DFT results

With binary-encounter-Bethe (BEB) theory on Hartree-Fock orbitals with an ωB97M-V threshold, we obtain for gaseous IrCl(PF3) (name: chloro(trifluorophosphine)iridium) (remark: not checked against measurements; its ionization threshold is unsure; Hartree-Fock's electronic state may differ from DFT's) an electron-impact ionization rate coefficient (Maxwellian electrons, kT = 2 eV) of 2.7e-16 m³/s, an electron-impact ionization rate coefficient (Maxwellian electrons, kT = 3 eV) of 2.3e-15 m³/s, an electron-impact ionization rate coefficient (Maxwellian electrons, kT = 5 eV) of 1.5e-14 m³/s and an electron-impact ionization rate coefficient (Maxwellian electrons, kT = 10 eV) of 8.3e-14 m³/s. Calculations on Ag on the Hf site in m-HfO₂ (net spin 0 μB at charge -1 and 1 μB at charge -2) with HISS yield a mass-weighted displacement ΔQ between the charge states (-1/-2) of 3.49 amu^½ Å and a largest displacement of an atom between the charge states (-1/-2) of 0.27 Å.